First-principles data

PET-OMat-S (machine-learned potential) predicts that MoTaNb2W4 (space group C2/m) has an E_form of -0.07 eV per atom.
r2SCAN meta-GGA predicts that Sc5InGaN7 (space group R3m) has an E_form of -1.56 eV per atom.
r²SCAN+SOC predicts that orthorhombic V₄C₃ (space group Cmmm, #65) has an E_form of -0.63 eV per atom.
DFT (PBEsol) gives tetragonal ZrAg₂ (space group I4/mmm, #139) an E_form of -0.10 eV per atom.